Simulation summary

Pd$_{3}$AgCu$_{2}$Au$_{2}$In$_{4}$ (space group P3m1, No. 156)
functional: r2SCAN
E$_{f}$: -0.24 eV per atom

ScSbO$_{4}$ (space group Cmmm, No. 65)
functional: r2SCAN
calculated energy band gap: 2.35 eV